With r2SCAN+D3(BJ), we obtain for Li2RuCl6 (R-3) (remark: doubtful: the run may have ended in a false, metastable or unconverged electronic or spin state) an average DOS within approximately ±0.2 eV of the Fermi level of 0.505 states/eV per atom and a spin polarization near the Fermi level of -100 %.
Calculations on Sc<sub>2</sub>HfN<sub>2</sub> (Immm) with PBEsol yield a wavenumber of the lowest-lying optical phonon at the Brillouin zone centre (negative if imaginary) of 161.4 cm-1, a λ<sub>e</sub>-ph of 0.365 and an electronic mean free path at T = 300 K of 5.902 nm.